SrAl2C2 (space group P-3m1) by HSE06 hybrid DFT → calculated smallest direct gap 2.096 eV
MgCd2WN4 (space group No. 121) by DFT (PBEsol) (remark: doubtful: two programs disagree under PBEsol) → hole mass (harmonic mean over directions) 2.699 m_e
Ba4N2HI (space group No. 166), ε_[0001] = +0.75%, uniaxial by r²SCANh → calculated band gap 1.98 eV
Sr3CaS3O (space group No. 38) by r2SCAN meta-GGA → energy of formation -2.49 eV/atom
Zr3V2CN4 (space group P3m1) by HLE17 → density of states within about 0.2 eV of the Fermi level 0.290 states/eV per atom, spin polarisation near the Fermi level 2.80 %, largest spin moment on one atom 0.974 μB
HgSnSe (space group No. 67), at p = 1.5 GPa by r2SCAN meta-GGA → density of states within about 0.2 eV of the Fermi level 0.121 states/eV per atom
SrCaZnAs2 (space group Cmc21), +0.8% biaxial strain in the (100) plane by HSE06 hybrid DFT → calculated smallest direct gap 1.391 eV, energy relative to the unstrained cell 0.880 meV/atom, mean in-plane stress, positive in tension 0.687 GPa
BaSrAu4 (space group Immm) by r2SCAN meta-GGA → density 10.40 g/cm³, mean distance to the nearest neighbour 2.975 Å, lattice constant a 4.749 Å, lattice constant b 8.143 Å, lattice constant c 8.365 Å, mean distance from the Au site to its 3 nearest neighbours 2.768 Å
NSe2O (space group No. 2), at p = 1 GPa by rVV10 → lowest optical phonon at the zone centre (negative if imaginary) 42.60 cm⁻¹
VRuCoPt (space group No. 47) by DFT (PBEsol) → density of states within about 0.4 eV of the Fermi level 0.838 states/eV per atom, highest zone-centre vibration of the computed cell 281.7 cm⁻¹
LaYAuGe (space group No. 38), same cell size and shape as LaYRhGe by optB88-vdW → density of states within about 0.2 eV of the Fermi level 0.670 states/eV per atom, mean Fermi velocity 3.309 10⁵ m/s
PbGeSe2 (space group P4/nmm) by GAM → energy of formation -0.25 eV/atom
V9Ti2Re (space group Cmmm), +2% biaxial strain in the (010) plane by r2SCAN meta-GGA → lowest optical phonon at the zone centre (negative if imaginary) 130.7 cm⁻¹
cesium sodium indium chloride (space group No. 225) by PET-MAD-S 1.6 (machine-learned potential) → volume 29.4 Å³/atom
SnSi2 (space group No. 141), (001) biaxial strain, ε = -0.75% by HSE06 hybrid DFT → calculated band gap 0.66 eV
MoWN4 (space group No. 25) by PET-OMat-S+D3(BJ) (machine-learned potential) → energy of mixing from MoN2 and WN2 in the P-6m2 structure -0.262 meV/atom
Sr2PdPtSb2 (space group No. 7) by rev-vdW-DF2 (remark: doubtful: it includes the strain energy of another functional's geometry) → energy of formation -0.83 eV/atom
Na2CoSnI6 (space group No. 146) by r2SCAN meta-GGA (remark: doubtful) → bulk modulus 19 GPa
gallium orthovanadate (space group No. 12) by WC → calculated band gap 2.20 eV
TaRuGe (space group No. 187) by DFT-LDA → density of states within about 0.2 eV of the Fermi level 0.484 states/eV per atom, mean Fermi velocity 5.953 10⁵ m/s
Sr2In (space group No. 139) by r2SCAN meta-GGA → resistivity from phonons at 300 K (in the basal plane) 36.78 μΩ cm, resistivity from phonons at 300 K (along c) 28.97 μΩ cm, electron-phonon coupling constant λ 0.420, electrons' mean free path at 300 K 6.683 nm
Al4P2AsSb (space group No. 38), (001) biaxial strain, ε = -0.75% by r2SCAN meta-GGA → volume 23.0 Å³/atom
weberite-type La3TaO7 (space group No. 63) by HSE06 hybrid DFT → calculated band gap 5.03 eV; vs observed: band gap 4.6 eV (orthorhombic weberite)
CsKNa2Se2 (space group P4mm) by mBJ → hole mass (harmonic mean over directions) 1.686 m_e
H4SnAs2F2 (space group No. 12) by DFT (PBEsol) (remark: doubtful: it includes the strain energy of another functional's geometry) → energy of formation -0.55 eV/atom
FeCo2Sb (space group No. 139), -1.5% biaxial strain parallel to (001), zero out-of-plane strain by DFT (PBEsol) → density of states within about 0.2 eV of the Fermi level 1.094 states/eV per atom, mean Fermi velocity 2.434 10⁵ m/s, spin polarisation near the Fermi level -45.89 %, largest spin moment on one atom 2.615 μB, energy relative to the unstrained cell 7.147 meV/atom, mean in-plane stress, positive in tension -5.625 GPa
Rb3Li2I5 (space group Immm) by r²SCAN+D3(BJ) (remark: doubtful: it includes the strain energy of another functional's geometry) → energy of formation -1.77 eV/atom
C2INO (space group No. 2), at p = 2 GPa by rVV10 → volume 17.7 Å³/atom
Ir4Cu3 (space group No. 146) by HSE12 → density of states within about 0.2 eV of the Fermi level 0.597 states/eV per atom
MgZn2Se2Te (space group P3m1) by r2SCAN meta-GGA → calculated smallest direct gap 0.998 eV
SrCaNBr (space group R-3m) by DFT (PBEsol) → elastic constant C33 99.84 GPa, elastic constant C44 30.25 GPa, Poisson's ratio (Hill average) 0.247, longitudinal speed of sound in a polycrystal 4.848 km/s, transverse speed of sound in a polycrystal 2.809 km/s, elastic Debye temperature 332.7 K
ZrHfPt (space group No. 129) by PET-OMat-S (machine-learned potential) → volume 19.8 Å³/atom